DFT results

Within r²SCAN on r²SCAN+rVV10 geometries, the adsorbed product of the step Si-H* + GaMe3 → Si-GaMe2* + CH4 on hydrogen-passivated Si$_{0.5}$Ge$_{0.5}$(100)-2×1 surface (one H on each dimer atom) (coverage 0.82 per nm²) (remark: one random arrangement of the alloy; the product may have lower forms) is found to have a ΔE$_{vac}$ relative to the adsorbate-free surface of -0.23 eV.
Within r²SCAN on HSE06 geometries, the Ti-Ga pair (Ti$_\text{Al}$–Ga$_\text{Al}$) in wurtzite AlN (charge 0, spin 1/2, about C1 symmetry, nucleus: Al with 4 N at 1.87 to 1.90 Å, 3.15 Å from the atom with the most spin) (remark: the isotropic part lacks core polarization) is found to have a ²⁷Al Fermi contact coupling A$_{iso}$ of 14.9 MHz and a b(²⁷Al) = (A$_∥$ − A$_{iso}$)/2 of 1.17 MHz.